Calculated properties

the gas-phase dissociation Ti(NMe2) → Ti + NMe2 by ωB97M-V//ωB97X-D3(BJ) (remark: not checked against measurements; a ground state's spin is unsure) → bond dissociation energy at 0 K 2.68 eV